{"compound": "Y6ScInN8", "space_group": "P2/m", "system": "(001) biaxial strain, ε_∥ = +1%, ε_⊥ = 0", "method": "PBE+rVV10L", "hole mass (harmonic mean over directions) [m_e]": 0.425}